Simulation summary

According to r2SCAN, an orthorhombic Ca3Pd2Ga9(012) slab in Immm has an E_vac − EF of 3.62 eV.

According to r²SCAN+rVV10, K4CaBr6 in R-3c has a ΔHf of -2.07 eV per atom.

According to r2SCAN, a cubic DyCo4In(111) slab in F-43m has a meta-GGA (r2SCAN) adsorption energy for *F of -2.306 eV.

According to r²SCAN+rVV10, a trigonal CBTS(0001) slab in P3_121 has a surface energy of 0.66 J m-2.

At the HSE06 level, monoclinic sodium aluminum molybdate in C2/c shows a computed smallest direct gap of 5.43 eV. In experiments on it, the optical gap is 4.5 eV (monoclinic, ceramic, diffuse reflectance).

At the r2SCAN level, the (10-1) surface of NiAl8Si7O28 in P1 shows a surface energy of 1.11 J m-2.

At the r²SCAN+rVV10 level, monoclinic PdGeS3 in C2/m shows a net magnetization of 0.00 μ_B/atom.

According to r²SCANh, triclinic Pb15Tm8ZnSb8O48 in P1 has a ΔHf of -2.09 eV per atom.